DFT-r2SCAN gives an O atom (neighbours Ga at 1.87 Å (which has 4 O), Zn at 2.00 Å (4 O), Zn at 2.01 Å (4 O), In at 2.23 Å (3 O); 3.14 Å from the defect) at an O vacancy holding one H (charge -1; as H on metal; the missing O was bonded to 2 In and 2 Zn; nearest metals Zn at 1.8 Å, Zn at 1.9 Å, In at 2.4 Å, In at 3.1 Å and Zn at 3.5 Å) in amorphous In-Ga-Zn oxide (In:Ga:Zn = 2:1:3) (remark: not checked against measurements; a learned potential made the glass; the structure isn't a minimum in HSE06; it may ionize in a larger cell; metals trap two of the electrons, and in HSE06 such forms are almost never as stable as charge +1; without the cell's charged background, about 0.2 eV higher per unit of positive charge; with the core hole its sign may differ) an initial-state contribution to the O 1s binding energy shift from the average over O atoms in the defect-free film of 0.19 eV and an initial-state chemical shift of the O 1s XPS binding energy from the same atom's defect-free value of -0.48 eV.
DFT-r2SCAN predicts that α-Ga2O3 (R-3c) with Al on 1.56% of the Ga sites (6.5×10²⁰ cm⁻³) (periodic array of neutral dopants, at the undoped r2SCAN lattice, site symmetry 3) (remark: not checked against measurements) has an average bond length around Al of 1.934 Å, a smallest first-neighbour distance around aluminum of 1.880 Å, a maximum Al–ligand bond length of 1.988 Å, a magnitude of the Al off-centring from the lattice site of 0.06 Å and an average nearest-neighbor distance of the replaced atom in the undoped crystal of 1.999 Å.
PBEsol ΔSCF on HSE06 geometries predicts that an O atom (bonded to 4 Zr at 2.04 to 2.30 Å; 2.4 Å from the defect's centre; 6.0 Å into the amorphous ZrO2 from the other interface) at an O vacancy (charge +1; spin moment 1 μB; 5.7 Å into the amorphous ZrO2 from the interface) in a stack of amorphous ZrO2 film on amorphous Al2O3 (remark: atoms' shifts narrowly missed their lab check; one small model of the interface; the mean of any spin-split line) has a change in the same atom's O 1s binding energy on introducing the defect of 0.41 eV.
transition-state theory on rev-vdW-DF2//r2SCAN+rVV10 gives the ligand transfer F* + CH3OH → OCH3* + HF, which hands OCH3 to a top Si atom (originally bonded to 3 O and 1 F) on F-covered α-cristobalite SiO2(101), 4.9 F per nm² (1.63 nm² cell) (remark: r2SCAN+rVV10 missed its lab check on barriers) a log10 of the gas-surface reaction rate per open site in s⁻¹ at 1 Torr and 150 °C, gas phase as the initial state of -7.9, a log10 of the gas-surface reaction rate per open site in s⁻¹ at 1 Torr and 250 °C, gas phase as the initial state of -6.1, a log10 of the gas-surface reaction rate per open site in s⁻¹ at 1 Torr and 350 °C, gas phase as the initial state of -4.9, a log10 k (k in s⁻¹) at 150 °C, starting from the adsorbed state of -0.7, a log10 k (k in s⁻¹) at 250 °C, starting from the adsorbed state of 1.6 and a log10 k (k in s⁻¹) at 350 °C, starting from the adsorbed state of 3.2.